DFT results

crystal, symmetry, system, method, remark, result
SnBrF, Pna21, -, DFT-r2SCAN, -, ε(0) 23
(023) Cs2BaIr surface, #63, -, r²SCAN+rVV10, -, surface energy per unit area 0.2 J m-2
Be2AlVO6, #2, -, DFT-r2SCAN, -, K0 189 GPa
NbMoN, #129, -, "r²SCAN, with independent particles", -, 365 nm k value of the film 3.02; Re(ñ) of the film at 365 nm 3.75
CoNi8, #139, -, DFT-r2SCAN, -, net spin moment 0.9 μ_B/atom
WTeI, F-43m, (210) surface, r²SCAN+rVV10, -, surface energy per unit area 0.4 J m-2
PdAu2SiSe4, #72, "temperature: 900, bands: hse06, carriers: holes, doping: 19", phonons at Γ and the response to a field (r²SCAN+rVV10), -, low-frequency dielectric constant used as input to AMSET 9.7; effective polar optical phonon energy 22 meV
(111) Cu6ZnAl surface, #225, -, DFT-r2SCAN, -, surface energy per unit area 1.4 J m-2
Ba2Si3O6(TeO3)2, #198, -, DFT-r2SCAN, -, formation energy -2.5 eV atom⁻¹
(0001) CaY4ReIr2AlH24 surface, #160, -, DFT-r2SCAN, may be polar, surface energy per unit area 1.1 J m-2
MgFeP2O7, #2, -, r²SCAN+U, -, maximum on-site magnetic moment 3.39 μB; magnetization 0.00 T; energetic preference for ferromagnetism over the lowest-lying alternative ordering -3 meV per magnetic atom
Mo8BS16Cl3, #155, -, r²SCAN+rVV10, -, mass per unit volume 4.19 g/cm3; formation energy with respect to competing phases 9 meV per atom; cohesive energy per atom 4.85 eV atom⁻¹